Computed values

## Y4CuIn [P21/m, no. 11]
DFT (r2SCAN) results
mean Bader basin volume (Y): 20.8 Å³
mean Bader basin volume (Cu): 34.6 Å³
mean Bader basin volume (In): 44.3 Å³

## LaCu3Zn2 [P6/mmm, no. 191]
DFT (r2SCAN) results
mean Bader basin volume (La): 22.0 Å³
mean Bader basin volume (Cu): 15.9 Å³
mean Bader basin volume (Zn): 14.6 Å³

## Ta2Au [P42/mnm, no. 136]
DFT (r2SCAN) results
mean Bader basin volume (Ta): 16.0 Å³
mean Bader basin volume (Au): 20.7 Å³

## Sr2MgAg3Ge4 [P-4m2, no. 115]
DFT (r2SCAN) results
mean Bader basin volume (Sr): 19.6 Å³
mean Bader basin volume (Mg): 6.9 Å³
mean Bader basin volume (Ag): 23.4 Å³
mean Bader basin volume (Ge): 26.2 Å³

## SrMgTiPt2 [I-4m2, no. 119]
DFT (r2SCAN) results
mean Bader basin volume (Sr): 18.6 Å³
mean Bader basin volume (Mg): 6.0 Å³
mean Bader basin volume (Ti): 12.5 Å³
mean Bader basin volume (Pt): 34.3 Å³

## Ca2AuGeSi2 [Fmmm]
DFT (r2SCAN) results
mean Bader basin volume (Ca): 14.2 Å³
mean Bader basin volume (Au): 30.2 Å³
mean Bader basin volume (Ge): 26.2 Å³
mean Bader basin volume (Si): 22.6 Å³

## UHfSe4 [C2/m, no. 12]
r²SCAN+rVV10 results
mean Bader basin volume (U): 20.4 Å³
mean Bader basin volume (Hf): 13.5 Å³
mean Bader basin volume (Se): 33.3 Å³

## paolovite (Pd2Sn)
DFT (r2SCAN) results
mean Bader basin volume (Pd): 17.2 Å³
mean Bader basin volume (Sn): 16.1 Å³

## K2SbCl5 [P21/c, no. 14]
r²SCAN+rVV10 results
mean Bader basin volume (K): 20.8 Å³
mean Bader basin volume (Sb): 20.7 Å³
mean Bader basin volume (Cl): 32.0 Å³

## KEuMnO3 [Cmcm, no. 63]
r²SCAN+U results
mean Bader basin volume (K): 21.8 Å³
mean Bader basin volume (Eu): 16.6 Å³
mean Bader basin volume (Mn): 11.5 Å³
mean Bader basin volume (O): 18.8 Å³

## Ta2Mo2O11 [R-3m, no. 166]
r²SCAN+rVV10 results
mean Bader basin volume (Ta): 9.1 Å³
mean Bader basin volume (Mo): 10.9 Å³
mean Bader basin volume (O): 16.8 Å³

## CsTa(PO4)2 [C2/m]
DFT (r2SCAN) results
mean Bader basin volume (Cs): 37.3 Å³
mean Bader basin volume (Ta): 8.8 Å³
mean Bader basin volume (P): 2.9 Å³
mean Bader basin volume (O): 17.0 Å³

## Mg3TeO6 [R3]
DFT (r2SCAN) results
mean Bader basin volume (Mg): 4.7 Å³
mean Bader basin volume (Te): 8.4 Å³
mean Bader basin volume (O): 13.9 Å³

## C18H12Cl2N2O4 [P-1, no. 2]
r²SCAN+rVV10 results
mean Bader basin volume (C): 9.4 Å³
mean Bader basin volume (H): 4.9 Å³
mean Bader basin volume (O): 15.9 Å³
mean Bader basin volume (N): 12.1 Å³
mean Bader basin volume (Cl): 27.6 Å³

## BaRh2P2 [I4/mmm, no. 139]
DFT (r2SCAN) results
mean Bader basin volume (Ba): 25.7 Å³
mean Bader basin volume (Rh): 16.9 Å³
mean Bader basin volume (P): 19.8 Å³

## CoTa2S6 [C2/m, no. 12]
r²SCAN+rVV10 results
mean Bader basin volume (Co): 12.0 Å³
mean Bader basin volume (Ta): 11.7 Å³
mean Bader basin volume (S): 22.7 Å³

## ScMg3 [Pm-3m, no. 221]
DFT (r2SCAN) results
mean Bader basin volume (Sc): 18.6 Å³
mean Bader basin volume (Mg): 24.3 Å³

## Hg2UCl5 [I4/mmm, no. 139]
r²SCAN+rVV10 results
mean Bader basin volume (Hg): 34.3 Å³
mean Bader basin volume (U): 18.4 Å³
mean Bader basin volume (Cl): 32.0 Å³

## ScHf3As4 [I4/mmm, no. 139]
DFT (r2SCAN) results
mean Bader basin volume (Sc): 10.8 Å³
mean Bader basin volume (Hf): 14.2 Å³
mean Bader basin volume (As): 26.2 Å³

## Sc3Ru2Ga4 [C2/m]
DFT (r2SCAN) results
mean Bader basin volume (Sc): 11.0 Å³
mean Bader basin volume (Ru): 22.3 Å³
mean Bader basin volume (Ga): 18.7 Å³

## Hf2Ti4Ge3C3 [C2/c, no. 15]
DFT (r2SCAN) results
mean Bader basin volume (Hf): 13.0 Å³
mean Bader basin volume (Ti): 9.3 Å³
mean Bader basin volume (Ge): 21.9 Å³
mean Bader basin volume (C): 13.4 Å³

## K4Cr3Cl10 [I4/mmm, no. 139]
r²SCAN+U+rVV10 results
mean Bader basin volume (K): 21.8 Å³
mean Bader basin volume (Cr): 10.7 Å³
mean Bader basin volume (Cl): 30.0 Å³

## KCr(PO4)F [Pna21, no. 33]
r²SCAN+U results
mean Bader basin volume (K): 19.7 Å³
mean Bader basin volume (Cr): 7.6 Å³
mean Bader basin volume (P): 2.8 Å³
mean Bader basin volume (O): 15.3 Å³
mean Bader basin volume (F): 13.0 Å³

## Cs4Zn2PbGe [Amm2, no. 38]
DFT (r2SCAN) results
mean Bader basin volume (Cs): 43.3 Å³
mean Bader basin volume (Zn): 30.9 Å³
mean Bader basin volume (Pb): 55.7 Å³
mean Bader basin volume (Ge): 44.6 Å³

## K2Zr(BO3)2 [R-3m, no. 166]
DFT (r2SCAN) results
mean Bader basin volume (K): 17.6 Å³
mean Bader basin volume (Zr): 10.0 Å³
mean Bader basin volume (B): 1.6 Å³
mean Bader basin volume (O): 15.5 Å³

## Y3MgRhPt2Zn2 [Amm2, no. 38]
DFT (r2SCAN) results
mean Bader basin volume (Y): 15.3 Å³
mean Bader basin volume (Mg): 7.0 Å³
mean Bader basin volume (Rh): 27.8 Å³
mean Bader basin volume (Pt): 31.5 Å³
mean Bader basin volume (Zn): 17.4 Å³

## GdYScSbO7 [Imma, no. 74]
DFT (r2SCAN) results
mean Bader basin volume (Gd): 14.5 Å³
mean Bader basin volume (Y): 12.4 Å³
mean Bader basin volume (Sc): 8.4 Å³
mean Bader basin volume (Sb): 8.9 Å³
mean Bader basin volume (O): 13.7 Å³

## ordered ScMgIn0.5Ga0.5 [P-6m2, no. 187]
DFT (r2SCAN) results
mean Bader basin volume (Sc): 14.3 Å³
mean Bader basin volume (Mg): 7.2 Å³
mean Bader basin volume (In): 43.5 Å³
mean Bader basin volume (Ga): 39.2 Å³

## MgSO3 [R-3]
DFT (r2SCAN) results
mean Bader basin volume (Mg): 4.9 Å³
mean Bader basin volume (S): 11.7 Å³
mean Bader basin volume (O): 14.1 Å³

## Cs2IrO2F4 [C2/m, no. 12]
DFT (r2SCAN) results
mean Bader basin volume (Cs): 33.1 Å³
mean Bader basin volume (Ir): 10.8 Å³
mean Bader basin volume (O): 16.2 Å³
mean Bader basin volume (F): 14.9 Å³

## KHfSe2F [P21/m, no. 11]
r²SCAN+rVV10 results
mean Bader basin volume (K): 20.5 Å³
mean Bader basin volume (Hf): 12.6 Å³
mean Bader basin volume (Se): 36.6 Å³
mean Bader basin volume (F): 16.1 Å³

## Na4Co3PaO8 [C2/m, no. 12]
r²SCAN+U results
mean Bader basin volume (Na): 7.9 Å³
mean Bader basin volume (Co): 9.2 Å³
mean Bader basin volume (Pa): 14.9 Å³
mean Bader basin volume (O): 14.0 Å³